Simulation summary

BaClBr (space group P4/nmm, #129), (100) slab, slab thickness = 12.3 Å | SCAN | ionization energy: 7.62 eV
Ti4CN3 (space group C2/m, #12), (010) slab, slab thickness = 6.0 Å | r²SCAN | work function: 3.48 eV
Zn4Li4As3P (space group P-43m, #215) | GGA-PBE (remark: doubtful) | static permittivity: 18.6
ThCr2Si2-type Rh2BaAs2, (101) slab, slab thickness = 3.8 Å | GGA-PBEsol | surface energy: 1.08 J/m2
Al2RhIr (space group P4/mmm, #123) | GGA-PBEsol | density of states within about 0.2 eV of the Fermi level: 0.273 states/eV per atom | mean Fermi velocity: 4.479 10⁵ m/s
Sr3SeTe2 (space group P-6m2, #187), neutral missing Sr atom (next to 3 Se and 3 Te), periodic cell with 24 atoms | GGA-PBEsol (remark: doubtful: the moment doesn't fit the electron count, so bands are partly filled on this k-mesh) | net spin moment of the cell: 0.922 μB | largest spin moment on one atom: 0.109 μB
MgCdSi2As4 (space group I-4) | GGA-PBEsol | computed band gap: 1.10 eV
PtRb2C2 (space group P-3m1, #164), (11-20) slab, slab thickness = 8.2 Å | GGA-PBE | ionization energy: 2.34 eV
Ni2Pt2Co (space group Imm2, #44), (010) slab, slab thickness = 7.2 Å | EAM (force field) | surface energy: 2.36 J/m2
MnSTe (space group Pca21, #29) | GGA-PBEsol | energy of formation: -0.28 eV/atom
Rh2FeCr (space group Pmmm, #47) | LDA (remark: doubtful) | net moment: 0.50 μB/atom
GeSi8C3 (space group P3m1, #156) | GGA-PBEsol | density of states within about 0.4 eV of the Fermi level: 0.218 states/eV per atom
Ga2NAs (space group R3m, #160), S on the N site, x_S = 14.3% | AM05 | density of states within about 0.4 eV of the Fermi level: 0.179 states/eV per atom
Hf2GeN2O3 (space group Cmc21, #36) | GGA-PBEsol | mean electron mass: 1.26 m_e
FeCrS2 (space group P-3m1, #164) | GGA-PBE | density of states within about 0.4 eV of the Fermi level: 0.782 states/eV per atom | largest spin moment on one atom: 2.870 μB
L10 PdCu (space group P4/mmm, #123) | GGA-PBE (remark: doubtful) | density of states within about 0.4 eV of the Fermi level: 0.671 states/eV per atom
alpha′-Ag3In (space group Pm-3m), Cd substituting for Ag, 1 in 24 | LDA | density of states within about 0.4 eV of the Fermi level: 0.300 states/eV per atom
Ga3AlP2As2 (space group Pm, #6) | GGA-PBEsol | mean distance from Al to its 4 nearest neighbours: 2.403 Å | mean distance from Ga to its 4 nearest neighbours: 2.406 Å
ordered Ge0.375Si0.625 (space group Pmm2, #25), neutral missing Ge atom (site 3 of 3), 32-atom host supercell, Ge-rich regime | revTPSS (remark: doubtful: it includes the strain energy of another functional's geometry) | defect formation energy: 3.23 eV
ordered GeSe0.25S0.75, nanosheet | GGA-PBE | mean distance to the nearest neighbour: 2.440 Å | height between the outermost atoms: 2.522 Å | lattice constant a: 7.540 Å | lattice constant b: 8.690 Å | mean distance from Se to its 3 nearest neighbours: 2.599 Å | mean distance from S to its 3 nearest neighbours: 2.468 Å
ordered Si0.5Ge0.25Sn0.25 (space group P-4m2, #115), neutral Ge antisite on the Si site, 32-atom supercell, elemental reference states | r²SCAN (remark: doubtful: it includes the strain energy of another functional's geometry) | defect formation energy: -0.14 eV
FeCoB (space group Ima2) | GGA-PBE | net moment: 1.03 μB/atom
PtTaS2Se2 (space group P-3m1, #164), neutral missing S atom, periodic cell with 24 atoms | PBE+D3(BJ) | mean outward shift of the defect site's first shell of neighbours: -0.013 Å | largest shift of a host atom: 0.036 Å
SnBeAs2 (space group R3m, #160), (11-20) slab, slab thickness = 4.0 Å | SCAN (remark: doubtful: it includes the strain energy of another functional's geometry) | surface energy: 0.57 J/m2
In4Sc2O9 (space group Cm, #8) | GGA-PBEsol | volume: 11.8 Å³/atom
2H-WTe2, nanosheet, layer count 3 | r²SCAN | ionization energy: 4.74 eV
WZnO4, (001)-oriented slab, thickness ≈ 7 Å, S substituted for the outermost O | GGA-PBEsol | ionization energy: 6.82 eV
MoSeTe (space group P-6m2, #187) | MS2 | computed widest gap near the Fermi level: 0.488 eV | computed gap between filled and empty levels: 0.488 eV
CdI2-type SnSe2, nanosheet, layer count 5 | PBE+D3(BJ) | mean distance to the nearest neighbour: 2.729 Å | height between the outermost atoms: 27.22 Å | mean spacing of the layers: 6.007 Å
BiSb3Te6 (space group P1, #1), neutral Te antisite on the Sb site (site 1 of 3), periodic cell with 30 atoms | PBE+D3(BJ) | computed gap between filled and empty levels: 0.000 eV
ZrHfSr2O6 (space group I4/m, #87), (100) slab, slab thickness = 8.6 Å | GGA-PBEsol | surface energy: 1.28 J/m2
HfSc3N4 (space group Pm-3m) | WC (remark: doubtful: it includes the strain energy of another functional's geometry) | energy of mixing from HfN and ScN in the Fm-3m structure: -76.19 meV/atom